amorphous ternary oxide containing indium and zinc in a mole ratio of 1 to 3, O atom (bonded to 1 In and 3 Zn; 2.81 Å from the defect) at an O vacancy holding one H (charge -1; as H on metal; the missing O was bonded to 2 In and 2 Zn; nearest metals Zn at 1.9 Å, In at 1.9 Å, Zn at 2.1 Å, In at 2.4 Å and Zn at 2.7 Å); DFT-r2SCAN (remark: such values missed their lab check; a learned potential made the glass; it may ionize in a larger cell; metals trap two of the electrons, and in HSE06 such forms are almost never as stable as charge +1); ¹⁷O NMR quadrupolar coupling parameter C_Q: 2.91 MHz; EFG tensor asymmetry: 0.62
bare Co(0001), ordered monolayer of the alcohol C18H38O (R-OH → RO* + ½ H2, R = octadecyl); BEEF-vdW on rev-vdW-DF2 geometries (remark: this kind of calculation missed its lab check); coverage Γ of lowest E per molecule (tested at 3.81, 4.76 and 5.44): 3.81 molecules/nm²
F-terminated Ge(100)-(2×1) (one F per dimer atom), etch step F2(g) → F (on a further Ge and a further Ge) + F (on the site's neighbour Ge), with the surface's Ge-Ge parted (the first reaction of F2 near the Ge-Ge back bond of (*Ge)2(*GeF)GeF), 1.28 nm² cell; RPBE//r²SCAN+rVV10 (remark: r2SCAN+rVV10 missed its lab check on barriers; another bond may react more easily); E_a (from the adsorbed state): 0.07 eV; saddle-point energy relative to the separated-reactant asymptote: 0.25 eV; E_a,rev: 4.30 eV; effective activation energy E_a,eff (greatest rise from any state to any later state): 0.25 eV
hydroxylated (101) face of α-cristobalite SiO2 with 4.9 OH nm⁻² present as single silanols, band of the antisymmetric N-C stretch of CH3 bonded to N (3 modes per cell) at the reacting site after the step Mg-O-H* + Hf(NMe2)4 → Mg-O-Hf(NMe2)3* + HNMe2 (earlier: MgCp2 binds at O-H and loses Cp as CpH, then H2O replaces the grafted group's Cp with OH, releasing CpH), 1.6 nm² cell; DFT-PBEsol (remark: not checked against measurements; the product may have lower forms); per-cell infrared absorption intensity for light polarized normal to the surface: 38 km/mol
clean (110) facet of RuO2, ordered monolayer of the carboxylic acid C9H18O2 (R-COOH → RCOO* + H*, R = octyl, H* on a surface anion); rev-vdW-DF2 (remark: this kind of calculation missed its lab check; r2SCAN+rVV10's magnetism here may be an artefact; at one density or more, not every molecule is bonded to the surface; at one density or more, protons moved, so the layer isn't quite the equation's product; at one density or more, without spin, though the layer may be magnetic); coverage Γ of lowest E per molecule (tested at 2.55, 3.4 and 5.1): 2.55 molecules/nm²
CH2CH2OH on acac-precovered Ir(111) (3.1 acac/nm²), 1.61 nm² cell, acac: acetylacetonate; rev-vdW-DF2 (remark: the layer rearranges into a lower form than its reference; the layer has a lower arrangement that the search missed; the search may have missed a lower arrangement of the layer); q_Bader(ads): -0.07 e; work function change upon adsorption, ΔΦ: -0.14 eV; ω_max of the adsorbate (harmonic): 3238 cm^-1
amorphous ternary oxide containing indium and zinc in a mole ratio of 1 to 2, Zn atom (with a share of the trapped electrons; neighbours O at 1.88 and 1.95 Å; nearest metal Zn at 2.44 Å; 2.88 Å from the defect) at an O vacancy holding one H (charge -1; as H on metal; the missing O was bonded to 4 Zn; nearest metals Zn at 1.8 Å, Zn at 1.8 Å, Zn at 2.0 Å, Zn at 2.1 Å and Zn at 2.9 Å); DFT-r2SCAN (remark: not checked against measurements; a learned potential made the glass; it may ionize in a larger cell; metals trap two of the electrons, and in HSE06 such forms are almost never as stable as charge +1; without the cell's charged background, about 0.2 eV higher per unit of positive charge; with the core hole its sign may differ); Zn 1s binding energy shift without final-state effects, relative to the Zn average in the defect-free film: 1.11 eV; initial-state zinc 1s core-electron binding energy minus that of the same atom without the defect: 1.25 eV
one sulfur atom introduced into the amorphous Ti37Al27C36 structure, mean over cells, most stable site half filled in equilibrium with ideal triplet S2 gas; DFT-r2SCAN (remark: not checked against measurements; a site's energy may be too low, if the glass itself settled; a cell of the glass isn't fully settled; a most stable site has a host atom moved to another place, and a lower one may have been missed; the glass itself settled at a site, which makes this unsure; a learned potential made the glass); log₁₀(p/bar) of the gas at 25 °C: -64.1; log₁₀(p/bar) of the gas at 100 °C: -49.2; log₁₀(p/bar) of the gas at 400 °C: -22.9
AlOF in amorphous form, ligand transfer F* + AlH(CH3)2 → H* + AlF(CH3)2, which hands H to a top Al atom (originally bonded to 4 F and 2 O), 1.39 nm² cell; ωB97M-V//r²SCAN+rVV10 (remark: r2SCAN+rVV10 missed its lab check on barriers; a higher saddle may lie on the way; a lower path may exist; one site of one small amorphous model; the barrier may be largely the molecule's release from another site; the saddle may be that of another motion; the starting site has a lower form); E_a from the adsorbed state: 1.60 eV; saddle-point energy relative to the separated reactants: -0.31 eV; barrier for the reverse step, starting from the adsorbed products: 1.30 eV
Mo(C6H6)2(ads) → Mo(C6H6)(ads) + C6H6(ads) on O-covered Mo(321), initial O coverage 10.8 atoms nm⁻², 1.67 nm² cell; rev-vdW-DF2 (remark: this method missed its lab check on clean surfaces' barriers; includes a transfer of charge that depends on the cell, and is probably overstated; an adsorbed state may be short-lived; it may split as it lands; the barrier may be far too high, as the top wasn't joined to the reactant; no saddle, as the path falls straight to the products); peak energy of the proposed reaction pathway with respect to the adsorbed reactant: 2.28 eV
antipolar orthorhombic (Pbca) Hf0.5Zr0.5O2 with Tm on 6.25% of the cation sites and compensating vacancies on 1.56% of the O sites, stress-free, one quasi-random Hf15Zr15Tm2O63 cell; r²SCAN+rVV10; ECN(Tm): 6.4; average bond length l_av of Tm: 2.237 Å; ECN(Hf): 6.8; average bond length l_av of Hf: 2.133 Å; ECN(Zr): 6.7; average bond length l_av of Zr: 2.146 Å
a Si vacancy near the interface of SiO2 on Si(111), 7.8 Å into the Si from interface 2, at a site bonded to 4 Si; DFT-HSE06 (remark: one site in one model; a nearby site is lower; a lower state of another sort isn't counted; this method missed its lab check); defect level (0/-1) above E_V of silicon: 0.80 eV; (0/-1) charge transition level below the CBM of Si: 0.32 eV; E_t − E_v (0/-1), a-SiO2: 4.45 eV; trap depth below the conduction band of amorphous SiO2, 0/-1 transition: 3.02 eV; defect level (-1/-2) above E_V of silicon: 1.00 eV; (-1/-2) charge transition level below the CBM of Si: 0.13 eV
ZrHCpCl2 adsorbed on Al-terminated D023-ZrAl3(110); rev-vdW-DF2; shortest Zr–Al bond length between adsorbate and surface: 2.91 Å; shortest Cl–Al bond length between adsorbate and surface: 2.31 Å; shortest H–Al bond length between adsorbate and surface: 1.69 Å; longest zirconium-carbon bond length in the adsorbate: 2.53 Å; longest C–C bond in the adsorbed species: 1.43 Å; longest zirconium-chlorine bond length in the adsorbate: 2.71 Å
clean NiSi(010) (Pnma setting, b the shortest axis), surface Ni atom (bonded to 4 Si, and to S of the adsorbate; 0.2 Å above the adsorbate-free surface's top heavy atom) beside intact adsorbed SO2, coverage 0.89 per nm²; r²SCAN+rVV10 (remark: the thin slab distorts; the surface is metastable, as it has a lower form); smallest bond length d(Ni–Si): 2.22 Å; longest Ni-Si bond distance: 2.42 Å; Ni–S bond length to the adsorbate: 2.30 Å
electrode reaction [MoOCl2(OH)3]²⁻ + H⁺ + e⁻ = [MoCl2(OH)4]²⁻ (aq); r²SCAN-D4/SMD//B3LYP-D4 with no outer waters (remark: the same calculation in ωB97M-V/SMD missed its lab check; the method's mean absolute error on like measurements is 0.26 V); standard redox potential (vs. SHE): -0.39 V
monoclinic zirconium dioxide [P21/c], Zr-site Pd, charge -1, spin 1/2, about C1 symmetry, nucleus: Pd with 6 O at 1.97 to 2.25 Å, part of the defect and with the most spin; DD-PBE0 on HSE06 geometries (remark: transition-metal guests' couplings missed their lab check; the orbital term is left out, and may be large); ¹⁰⁵Pd axial hyperfine constant b (with A∥ = a + 2b): -37.3 MHz
interstitially incorporated Mo in amorphous WO3, charge +6, mean over cells; HSE06 on r²SCAN geometries (remark: not checked against measurements; a learned potential made the glass; a saddle is unconfirmed; a lower path may be missing; the glass settles at the lowest site, which raises the barrier); migration barrier over 10 Å from the lowest-energy site: 3.14 eV
Al2O3 on cation-terminated In0.5Ga0.5As(001), In atom (bonded to 2 O at 2.15 to 2.21 Å and 2 As at 2.58 to 2.61 Å; 3.1 Å from the defect's centre; 0.6 Å into the In0.5Ga0.5As from the interface) at an O vacancy (charge +2; at the interface) in a stack; PBEsol ΔSCF on HSE06 geometries (remark: atoms' shifts narrowly missed their lab check; one small model of the interface; the alloy is an ordered stand-in); In 3d XPS peak shift towards higher binding energy from the mean peak position inside defect-free In0.5Ga0.5As: 0.81 eV; initial-state component of the In 3d binding-energy shift, referenced to the average peak position inside the pristine In0.5Ga0.5As: 0.49 eV; In 3d CLS, final-state term (zero at the mean line inside defect-free In0.5Ga0.5As): 0.32 eV
CH3NH2* → CH2NH2* + H* on Pt(111); optB88-vdW//rev-vdW-DF2 (remark: not checked against measurements); reaction energy relative to isolated adsorbed species, without coadsorbate interactions: 0.05 eV
β-phase Si3N4(0001) with 6.0 Si-H and 6.0 NH per square nanometre, etch step (*N)2(*NH)SiH + HF(g) → (*N)(*NH)SiHF + *NH (HF breaking the Si-N back bond (to *N)), 1.50 nm² cell; HSE06-D3(BJ)//r²SCAN+rVV10 with a CCSD(T) cluster correction (remark: not checked against measurements); pre-reaction adsorption energy (negative = favorable): -0.42 eV; ΔE (separated reactants → product): 0.06 eV
ZnInGaO4 [R3m], Hf on In's site, ordered model, charge +1, no free-carrier scattering, 1e20 defects/cm³, 300 K, relaxation-time approximation; r²SCAN + T-matrix and Boltzmann transport (remark: this method missed its lab check on dopants that give free carriers; the defect's scattering is probably a little low; the real, disordered material conducts heat much less well); phonon mean free path (MFP) at which cumulative κ reaches 50% of the total: 140 nm
the reaction Rh(CH2CHCHCH2)(Cp)* + O* → Rh(Cp)* + CH2CHCH(CH2)O* on Rh(100); r²SCAN+rVV10//rev-vdW-DF2 (remark: this method puts whole depositions too far uphill; an adsorbate's ring lies on the surface, and has nearly left its metal); reaction energy relative to isolated adsorbed species, without coadsorbate interactions: 0.48 eV
reaction RuF5* + Zn* → RuF4* + ZnF* on Ru(0001) precovered with 15.7 Zn per nm², 1.02 nm² cell; optB88-vdW//rev-vdW-DF2 (remark: the same calculation in rev-vdW-DF2 missed its lab check on clean surfaces' barriers; an adsorbed state may be short-lived; it may split as it lands; the barrier may be too low, as DFT didn't follow the whole path; no saddle, as the path falls straight to the products); E_max(proposed path) − ΣE(separately adsorbed reactants): 0.02 eV
hexafluoroacetylacetone (enol) adsorbed on a free monolayer of WSe2, coverage 0.66 per nm², intact; RPBE-D3//r²SCAN+rVV10 (remark: not checked against measurements); energy of adsorption, negative when adsorption is favorable: -0.49 eV
Al0.67Sc0.33N in the NaCl (B1) structure containing 8.33% zinc and 8.33% titanium on the metal sites, stress-free, one quasi-random Al24Sc16Ti4Zn4N48 cell; DFT (LDA) (remark: not checked against measurements); lattice constant a: 4.209 Å
SiO2-covered 4H-SiC(11-20), O atom (bonded to 3 Si at 1.67 to 1.79 Å; bonded to the added Si; 1.3 Å into the amorphous SiO2 from the interface) at Si on C's site (charge +2; 0.3 Å into the 4H-SiC from the interface) in a stack; HSE06 ΔSCF (remark: atoms' shifts narrowly missed their lab check; one small model of the interface; includes a wider rearrangement of the stack; atoms move off their sites); O 1s XPS peak shift toward higher binding energy from the average position inside the amorphous SiO2 before the defect is introduced: 1.83 eV
zinc-blende GeSi, Ge-site Au, ordered model, charge +1; DFT-PBEsol (remark: rough, as its electronic state depends on the k-points; the force constants are rough); longitudinal force constant Φ_L(Au–Si) for the 4 Si atoms nearest to Au: 6.0 eV/Å²
AlN(10-10) with all top-layer Al and N atoms singly terminated by OH and H, respectively, etch step *Al + *NH2 + HF(g) → *Al-F + NH3(g) (HF turning NH2 into NH3; once the site has reacted with 1 HF), 0.93 nm² cell; r²SCAN+rVV10 (remark: not checked against measurements; the surface is metastable, as it has a lower form); pre-reaction adsorption energy (negative = favorable): -0.81 eV; relative energy of the separated products (separated reactants = 0): -1.33 eV; reaction energy from separated reactants to separated products at the most favorable site found: -1.33 eV
aluminum arsenide (AlAs) [F-43m], C_As at the Al core of the 90° Shockley partial dislocation, Burgers vector 1/6⟨112⟩, line along ⟨110⟩, glide plane (111), core structure: glide set, with the double-period reconstruction, one defect per 16.1 Å of line; HSE06 on r²SCAN geometries (remark: not checked against measurements); most stable charge state at the dislocation core with the Fermi level at mid-gap: 1 e; ground-state charge of the defect in bulk material away from the dislocation, E_F at the middle of the band gap: -1 e
β-Ga2O3 [C2/m], vacancy of Ga next to interstitial H, on the Ga site with 4 O neighbours at a mean 1.84 Å, net spin 1 μB at charge -1 and 0 μB at charge -2, in a metastable form at charge -1; DFT-r2SCAN (remark: the host also self-traps holes; such energies were too low in their lab check); Franck-Condon photoionization energy for hole release from charge -1: 1.82 eV
interstitial O2 in a-InGaZnO with In:Ga:Zn = 5:1:6, at a site beside a void where it rests at charge 0 as a triplet O2 molecule, with O bonded to no metal, and O bonded to Zn at 2.32 Å, Fermi level at the conduction band minimum, against O2 gas; DFT-r2SCAN (remark: a learned potential made the glass; not checked against measurements, and a related check on crystals missed; without dispersion; one site in one model; includes a lasting rearrangement of the glass); E^f (q = -2): 0.04 eV
α-aluminum oxide [R-3c], Al-site Y paired with Al-site Si, charge 0, spin 1/2, about C3 symmetry, nucleus: Al with 6 O at 1.77 to 2.11 Å, 2.91 Å from the atom with the most spin, mean of 3 alike; DFT-HSE06 (remark: this charge is never the stable one; the isotropic part lacks core polarization); aluminum-27 A-tensor principal value closest to zero: -2.76 MHz; intermediate-magnitude principal component of A(²⁷Al): -4.15 MHz; ²⁷Al principal hyperfine constant A_ii (largest in magnitude): -4.73 MHz